Simulation summary

With one-shot HSE06 on r2SCAN+rVV10 orbitals and geometries, we obtain for a free-standing (100) slab of antipolar orthorhombic (Pbca) Hf$_{0.5}$Zr$_{0.5}$O$_{2}$ with 6 cation layers (indexed on a 10.0 × 5.2 × 5.1 Å cell, Hf and Zr in alternate planes, with 2 H2O taken up on each face per 27 Å² cell) (remark: not checked against measurements; sensitive to the arrangement of H) a change in ionisation energy from the bare film (from the bulk band edge, mean of both faces) of -0.50 eV.

With r2SCAN + T-matrix, we obtain for oxygen-site arsenic in bromellite (beryllia) (charge -1) (remark: not checked against measurements; the defect's scattering is probably a little low; a weak resonance can come from the cell's size; the change in the bonds probably reaches beyond the atoms calculated) a resonant phonon-scattering frequency of 5.2 THz.

With ωB97M-V without VV10//ωB97X-D3(BJ), we obtain for gaseous SbHBr (name: bromohydridoantimony) a dipole moment of 2.03 D.

With HSE06 (partly with r2SCAN force constants) + T-matrix and Boltzmann transport, we obtain for arsenic-site germanium in zinc-blende aluminum arsenide in No. 216 (charge -1, no free-carrier scattering, 1e20 defects/cm³, 300 K, relaxation-time approximation) (remark: the same calculation in r2SCAN missed its lab check on dopants that give free carriers; the defect's scattering is probably a little low; the change in the bonds probably reaches beyond the atoms calculated) a phonon frequency (below which 50% of the heat is carried) of 2.3 THz and a phonon mean free path (below which 50% of the heat is carried) of 390 nm.

With PBE0-D3(BJ)//ωB97X-D3(BJ), we obtain for the gas-phase ion-pair formation e⁻ + C6HF5 → C6HF4⁺ (SMILES Fc1[c]cc(F)c(F)c1F) + F⁻ + e⁻ (parent molecule: pentafluorobenzene) (remark: not checked against measurements) a thermochemical threshold energy at 0 K of 11.39 eV.

Calculations on a Si dangling bond (backed by three O) with added OH near the interface of SiO2 on Si(001) (3.1 Å into the amorphous SiO2 from interface 1) with r²SCAN (remark: one site in one model; shallow levels aren't counted; a lower structure may be missing) yield a stable charge across the gap of Si of 0.00 e.

Calculations on H2O adsorbed on Rh(111) precovered with 7.0 Cl per nm² (1.01 nm² cell) with rev-vdW-DF2 yield a shortest bond from adsorbate O to surface Rh of 2.14 Å and a O-H bond length within the adsorbate of 1.00 Å.

With HSE06, we obtain for aluminum-site lanthanum in YAG (yttrium aluminum garnet) in No. 230 (on the 16a site with 6 O neighbours at a mean 1.92 Å) (remark: a charge may not be stable) an emission width at 300 K (electron capture at charge +1) of 0.80 eV.